Calculated properties

LAK ΔSCF on r2SCAN geometries predicts that a Zn atom (neighbours O at 1.89, 1.95, 1.97 and 2.03 Å; nearest metal Ga at 2.88 Å; 3.46 Å from the defect) at an O vacancy (charge +2; the missing O was bonded to 2 Ga and 1 Zn; nearest metals Ga at 2.2 Å, Zn at 2.3 Å, Ga at 2.6 Å, Zn at 3.0 Å and Ga at 3.3 Å) in low-density a-InGaZnO₄ (ρ = 5.24 g/cm³) (remark: not checked against measurements; a learned potential made the glass; the structure isn't a minimum in HSE06; includes a lasting rearrangement of the glass; without the cell's charged background, about 0.2 eV higher per unit of positive charge) has a zinc 2p core-level binding energy minus its mean value in the film without defects of -0.39 eV.